DFT results

SevenNet-l3i5 (machine-learned potential) gives ordered Ga₀.₂₅In₀.₇₅Sb (Amm2) (+3.6% uniaxial strain along [010]) an elastic strain energy of 4.921 meV per atom and an axial stress under uniaxial loading (tensile positive) of 1.254 GPa. MACE-MPA-0+D3(BJ) (machine-learned potential) gives AlGaO₃ (R3c) (+1% uniaxial strain along [0001], other dimensions held) an elastic strain energy of 1.044 meV per atom and an axial stress under uniaxial loading (tensile positive) of 3.635 GPa.